First-principles data

A two-dimensional structure of W2MoS4Te2 (space group Cm) (2-layer-thick film) was studied in DFT (LDA) (remark: doubtful), where its electron effective mass m* equals 0.61 m₀.
H_i^0 in Au7Bi (space group Fm-3m) (32-atom supercell, Au-rich conditions) was studied in hybrid DFT (HSE06) (remark: doubtful: it includes the strain energy of another functional's geometry), where its formation enthalpy equals 0.81 eV.
Nb2W3Mo6 (space group C2/m) was studied in PET-OMAD-S (machine-learned potential), where its arithmetic mean of the Voigt and Reuss shear moduli equals 89.19 GPa, its E_VRH equals 238.9 GPa, its Poisson's ratio (Voigt–Reuss–Hill average) equals 0.339, its longitudinal acoustic velocity (polycrystalline average) equals 5.401 km/s, its vt (polycrystal) equals 2.665 km/s and its ΘD (elastic) equals 355.1 K.
the (100) LaCo2AsN surface (space group Cmcm) (slab thickness = 5.6 Å) was studied in WC (remark: doubtful: it includes the strain energy of another functional's geometry), where its surface formation energy equals 1.79 J m-2.
Within hybrid DFT (HSE06), ordered Cd0.5Zn0.5O (space group Cmmm) is found to have a computed largest spacing between adjacent energy levels near the Fermi level of 1.575 eV and a computed energy gap between occupied and unoccupied states of 1.575 eV.
MoCr4 (space group I4/m) was studied in DFT (r2SCAN), where its atomic volume equals 12.3 Å³ per atom.
Within DFT (r2SCAN), CaCoTeO6 (space group P312) (remark: doubtful) is found to have a density of electronic states g(E) within roughly 0.4 eV on either side of the Fermi level of 0.205 states/eV per atom.
Within r2SCAN+D3(BJ)-ATM+SOC, the (001) surface of Sc3Se (space group Cmcm) (16.9 Å film) is found to have a surface formation energy of 1.68 J m-2.
Within DFT (LDA), Sb_i^0 in ordered InP0.25As0.5Sb0.25 (space group P-4m2) (32-atom host supercell, chemical potentials taken from the elemental phases) (remark: doubtful: it includes the strain energy of another functional's geometry) is found to have a formation enthalpy of 2.49 eV.
Within DFT (PBEsol), V_Ti^0 in Ti2NbSn (space group Fm-3m) (32-atom host supercell, chemical potentials taken from the elemental phases) is found to have a formation enthalpy of 2.08 eV.
V_Sc^0 (site 2 of 4) in ordered Sc0.875Ga0.125N (space group C2/m) (periodic cell with 32 atoms) was studied in HISS (remark: doubtful: the moment doesn't fit the electron count, so bands are partly filled on this k-mesh), where its computed largest spacing between adjacent energy levels near the Fermi level equals 1.099 eV, its computed energy gap between occupied and unoccupied states equals 0.000 eV, its M_tot per cell equals 2.25 μ_B and its maximum site-projected spin moment equals 0.625 μ_B.
Within DFT (PBEsol), a neutral Mg vacancy in Sr2Mg2SiGe (space group P4mm) (24-atom cell, from the pure elements) is found to have a formation enthalpy of 1.89 eV.
the (010) La2NiSb surface (space group Pnma) (slab thickness = 11.2 Å) was studied in HSE12s, where its density of electronic states g(E) within roughly 0.2 eV on either side of the Fermi level equals 0.670 states/eV per atom.
Ge_S (site 1 of 3) in monoclinic Ga2S3 (1 in every 24 substituted) was studied in r2SCAN+rVV10, where its computed largest spacing between adjacent energy levels near the Fermi level equals 1.125 eV and its computed energy gap between occupied and unoccupied states equals 0.778 eV. When undoped Ga2S3 (α, monoclinic, Cc) is measured, the optical gap is 3.44 eV.
O_i^0 in Cs2Li2HfSe4 (space group C222) (36-atom host supercell, chemical potentials taken from the elemental phases) was studied in TM (remark: doubtful: it includes the strain energy of another functional's geometry), where its formation enthalpy equals -1.59 eV.
Within rVV10, ordered HfTe1.5Se1.5 (space group Pm) is found to have an avg. distance from Te to its 4 NNs of 2.951 Å and an avg. distance from Se to its 4 NNs of 2.859 Å.
Within DFT (PBEsol), ordered Y4In0.5Ga1.5O (space group Pm) is found to have a heat of formation of -1.22 eV atom⁻¹.
Within hybrid DFT (HSE06), Nb2Co3Cu (space group Ama2) is found to have a total magnetic moment per atom of 1.10 μ_B/atom.
Within HLE17, Nb4CoRu3Al2 (space group C2) is found to have a density of electronic states g(E) within roughly 0.4 eV on either side of the Fermi level of 0.941 states/eV per atom.
Within DFT (r2SCAN), C_N (next to 3 V and 3 Zr) in ZrTiVN3 (space group P3m1) (dopant: C, 16.7%) is found to have an a of 3.078 Å, a c-axis lattice parameter of 7.448 Å, an average bond length at the dopant site (6 nearest neighbors) of 2.163 Å and a change in average atomic volume of 1.079 %.
Sc3TiNi3Pd (space group C2/c) was studied in PET-OMat-S (machine-learned potential), where its K0 equals 114 GPa.
A (001) slab of HfCrP (around 8 angstroms thick, outermost hafnium swapped out for zirconium) was studied in DFT (LDA), where its work function Φ equals 4.04 eV.
Within OFR2, Se_P in Pa3P4 (space group I-43d) (1 in every 16 substituted) (remark: doubtful: it includes the strain energy of another functional's geometry) is found to have a substitution energy E_sub of -0.19 eV.
Within hybrid DFT (HSE06), the (100) CuNiO2 surface (space group C2/m) (slab thickness = 7.2 Å) (remark: doubtful) is found to have a maximum site-projected spin moment of 1.658 μ_B.
the (100) LaRhSi2 surface (space group P21/m) (slab thickness = 8.8 Å) was studied in DFT (r2SCAN), where its nearest-neighbor distance averaged over all atoms equals 2.559 Å, its z_max − z_min of the slab's atomic positions equals 7.707 Å and its separation of the closest pair of atoms equals 2.287 Å.
Within DFT (r2SCAN), In_Ga^0 in ordered In0.25Ga0.25Al0.5P (space group Pmm2) (64-atom host supercell, chemical potentials taken from the elemental phases) is found to have a formation enthalpy of 0.39 eV.
Zn_Co in TlCoF6 (space group R-3) (1 in every 4 substituted) was studied in hybrid DFT (HSE06), where its density of electronic states g(E) within roughly 0.4 eV on either side of the Fermi level equals 0.140 states/eV per atom, its spin polarization P close to the Fermi level equals 83.92 %, its M_tot per cell equals 11 μ_B and its maximum site-projected spin moment equals 3.183 μ_B.
MgZr3Ru4 (space group C2/m) was studied in SOGGA, where its density of electronic states g(E) within roughly 0.4 eV on either side of the Fermi level equals 0.560 states/eV per atom.
Si_Ga^0 in Ca2Ir2GaSi (space group P4mm) (24-atom host supercell, chemical potentials taken from the elemental phases) was studied in OFR2 (remark: doubtful: it includes the strain energy of another functional's geometry), where its formation enthalpy equals -0.46 eV.
AlVO4 (space group F-43m) was studied in DFT (LDA) (remark: doubtful: it includes the strain energy of another functional's geometry), where its heat of formation equals -2.80 eV atom⁻¹.
Within HLE16, the (11-20) ordered Sn0.2Ge0.8S0.2Se0.8 surface (space group R3m) (slab thickness = 7.9 Å) is found to have an IP of 6.04 eV.
Within N12, V_La^0 in La2Ag3Cu2 (space group C2/m) (periodic cell with 28 atoms) is found to have a density of electronic states g(E) within roughly 0.4 eV on either side of the Fermi level of 0.683 states/eV per atom.